Within r2SCAN+U, CaMn2F6 (Pbcn) is found to have a total magnetic moment per atom of 0.00 Bohr magnetons per atom.

BiCu3O4 (I4/mmm) was studied in r2SCAN+rVV10, where its total magnetic moment per atom equals 0.00 Bohr magnetons per atom.